First-principles data

Formula & Space group & Theory & Remark & m_h* (harmonic average over directions) [m₀] \\
\hline
Cs2Rb2Br3I & Cmmm & DFT (PBEsol) & doubtful & 1.781 \\